{"compound": "dysprosium indium carbide (Dy6In2C)", "space_group": "Fm-3m", "method": "r²SCAN", "bulk modulus [GPa]": 62}
{"compound": "scandium copper selenide (Sc2CuSe)", "space_group": "Cmcm", "method": "r²SCAN", "bulk modulus [GPa]": 90}